When lithium cyanide (Pnma) (+3.6% shear strain between [001] and [010]) is calculated with TM, the effective mass of electrons is 1.40 m_e.

We ran SCAN on Au3Ge (Pmmn) (remark: doubtful) and found that its refractive index at 589 nm is 2.872.

We ran LDA on CrAu$_{3}$ (Pm$\bar{3}$m) (-2% biaxial strain in the (001) plane) and found that its mean atomic volume is 15.9 Å^3/atom.

When Sn3NO4F3 (R3) is calculated with HSE06, the volumetric mass density is 4.003 g cm⁻³, the mean nearest-neighbour distance is 1.767 Å, the cell parameter a is 11.52 Å, the c lattice constant is 5.315 Å and the ⟨d⟩ from the N site to its 4 NNs is 1.577 Å.